compound	space group	method	crystal density [g/cm^3]	cohesive energy (E_coh) [eV atom⁻¹]
CuSn2SbTe3Se	R3m	DFT-r2SCAN	6.32	2.98
CsCuZnTe2	No. 119	DFT-r2SCAN	5.71	2.79